rhombohedral BaCu2In (11-20) surface in R-3m, 4.5 Å film by DFT-HSE06 → E_vac − E_F 2.95 eV
monoclinic GaAl4P4As (010) surface in Cm, 5.8 Å film by TM (remark: doubtful: it includes the strain energy of another functional's geometry) → surface energy γ 1.02 J m-2
HfTaN in P4/nmm, (100) surface, 6.5 Å film by r2SCAN+D3(BJ)+SOC → E_vac − E_F 3.38 eV
monoclinic WMoSTe3 in Pm by HSE06+D3 → calculated E_gap 1.19 eV
trigonal Nb3W2Mo4 (10-10) surface in P-3m1, 15.5 Å film by DFT-PBEsol → surface energy γ 3.35 J m-2
tetragonal NpS2 (001) surface in P4/nmm, 7.5 Å film by DFT-r2SCAN → surface energy γ 0.54 J m-2
cubic HfFeRhAl (110) surface in F-43m, 8.6 Å film by DFT-PBEsol → average nearest-neighbour interatomic distance 2.578 Å, slab thickness d between the centres of the outermost atoms 6.578 Å, minimum interatomic distance 2.535 Å
tetragonal TiRu4Al3 in I4/mmm, neutral vacancy on the titanium sublattice, 32-atom cell, from the pure elements by DFT-r2SCAN → formation energy 5.44 eV
monoclinic Ba2CoN2 (010) surface in C2/m, 8.4 Å film by DFT-r2SCAN (remark: doubtful: the cell isn't fully relaxed) → magnetization M 0.35 μB/atom
rhombohedral Ti3Ag3S8 in R-3m by N12 → N(E) within ~0.4 eV of E_F 0.353 states/eV per atom
hexagonal Hf4AuC2S in P-6m2, neutral krypton interstitial, 32-atom cell by DFT-PBEsol → N(E) within ~0.4 eV of E_F 0.334 states/eV per atom
monoclinic Ge6Si5C in Cm by PET-OMat-S (machine-learned potential) → volume 20.2 Å^3/atom
hexagonal Sc4InGaN2 in P-6m2 by DFT-r2SCAN → lattice constant a 3.247 Å, c 14.40 Å, crystallographic density D_x 4.955 g/cm3, average nearest-neighbour interatomic distance 2.430 Å, minimum interatomic distance 2.216 Å
monoclinic Pd4Cd4Bi in C2/m by HISS → N(E) within ~0.4 eV of E_F 0.277 states/eV per atom
trigonal SrRuOsO6 (11-20) surface in P312, 7.9 Å film by DFT-HSE06 (remark: doubtful) → magnetization M 0.07 μB/atom
cubic HfZrV4 in F-43m, neutral vacancy on the vanadium sublattice, 24-atom cell by r2SCAN+SOC → N(E) within ~0.4 eV of E_F 1.703 states/eV per atom